First-principles data

## B2 YbZn in Pm-3m
rVV10 results
remark: doubtful: the average over energy may be far from the value at the Fermi level itself, and can even change the other way
density of states within about 0.2 eV of the Fermi level: 1.734 states/eV per atom

## NaAuTe₂ in C2/m, (001) biaxial strain, ε = +1%
r2SCAN meta-GGA results
density of states within about 0.2 eV of the Fermi level: 0.163 states/eV per atom
mean Fermi velocity: 8.557 10⁵ m/s
energy relative to the unstrained cell: 0.996 meV/atom
mean in-plane stress, positive in tension: 0.524 GPa

## YZnGa in Imm2, -1% uniaxial strain along [001]
DFT (PBEsol) results
density of states within about 0.2 eV of the Fermi level: 0.630 states/eV per atom
energy relative to the unstrained cell: 0.870 meV/atom
uniaxial stress, positive in tension: -1.298 GPa

## lead telluride in I4/mmm
DFT-LDA results
density of states within about 0.2 eV of the Fermi level: 0.170 states/eV per atom
mean Fermi velocity: 6.699 10⁵ m/s

## IrPt2AgAl4 in Pmmm
mBEEF results
density of states within about 0.2 eV of the Fermi level: 0.351 states/eV per atom

## WSnS2Se2 in R3m, at 3 GPa
rev-vdW-DF2 results
density of states within about 0.2 eV of the Fermi level: 0.320 states/eV per atom

## Rb₂Sc₂P₂S in I4/mmm
LAK results
density of states within about 0.2 eV of the Fermi level: 0.246 states/eV per atom

## NbB2 in P6/mmm, on the lattice of WB2
TM results
density of states within about 0.2 eV of the Fermi level: 0.334 states/eV per atom
mean Fermi velocity: 8.659 10⁵ m/s